DFT results

* NaGeNbO5 (P21/c): r2SCAN, of the electrons alone, at long wavelengths Δn 0.111, refractive index (RI) 1.954
* Rb2ZrAs2 (Ibam): r2SCAN, of the electrons alone, at long wavelengths Δn 1.006, refractive index (RI) 2.453
* CsCuZnS2 (I-4m2): r2SCAN, of the electrons alone Δn 0.212, refractive index (RI) 2.280
* Tl9SbTe3S3 (P1): r2SCAN, of the electrons alone, at long wavelengths Δn 0.078, refractive index (RI) 3.698
* CaSnTe2 (P4/mmm): r2SCAN, of the electrons alone, at long wavelengths Δn 0.373, refractive index (RI) 4.740
* CsNaPdP2 (C2/m): r2SCAN, of the electrons alone, at long wavelengths Δn 0.842, refractive index (RI) 2.357
* LiTe2Cl3 (C2/m): r2SCAN, of the electrons alone Δn 0.707, refractive index (RI) 2.519
* CaMgP2Se6 (R3): r2SCAN, of the electrons alone, at long wavelengths Δn 0.369, refractive index (RI) 2.391
* matlockite-type bismuth oxyiodide: r2SCAN, of the electrons alone Δn 0.444, refractive index (RI) 2.644
* KAuS (Cmcm): HSE06, of the electrons alone, at long wavelengths Δn 0.487, refractive index (RI) 1.990
* TlC2N3 (Cmcm): r2SCAN, of the electrons alone Δn 0.590, refractive index (RI) 1.975
* antimony trioxide (Pccn): HSE06, of the electrons alone, at long wavelengths Δn 0.176, refractive index (RI) 2.063 [lab value: size of the birefringence = 0.17 (valentinite, single crystal), refractive index = 2.35 (valentinite, at 589 nm, anisotropic crystal)]
* potassium fluoroselenite (P21/m): HSE06, of the electrons alone, at long wavelengths Δn 0.091, refractive index (RI) 1.495
* cesium lithium molybdate (R3): r2SCAN, of the electrons alone, at long wavelengths Δn 0.007, refractive index (RI) 1.610
* CsNaHfF6 (P63mc): r2SCAN, of the electrons alone, at long wavelengths Δn 0.002, refractive index (RI) 1.394
* Sr2ICl3 (Pn-3m): r2SCAN, of the electrons alone Δn 0.000, refractive index (RI) 1.734
* titanium nitride fluoride (P4/nmm): r2SCAN, of the electrons alone, at long wavelengths Δn 1.156, refractive index (RI) 2.818
* cristobalite-type phosphorus oxynitride (I212121): HSE06, of the electrons alone, at long wavelengths Δn 0.139, refractive index (RI) 1.711
* TaO2(ClO2) (C2): r2SCAN, of the electrons alone, at long wavelengths Δn 0.507, refractive index (RI) 2.006
* K6PdTe2 (P-62m): r2SCAN, of the electrons alone Δn 0.005, refractive index (RI) 2.144
* lithium trifluoroberyllate (Cc): r2SCAN, of the electrons alone, at long wavelengths Δn 0.011, refractive index (RI) 1.313 [lab value: LiBeF3 (phase not stated): refractive index = 1.35]
* sodium azide (Immm): HSE06, of the electrons alone, at long wavelengths Δn 0.441, refractive index (RI) 1.489 [lab value: NaN3 (R-3m): size of the birefringence = 0.36 (at 589 nm), refractive index = 1.52 (along c)]
* Pb2PoSe (R-3m): r2SCAN, of the electrons alone, at long wavelengths Δn 0.135, refractive index (RI) 4.957
* KLiF2 (Pbca): r2SCAN, of the electrons alone, at long wavelengths Δn 0.003, refractive index (RI) 1.396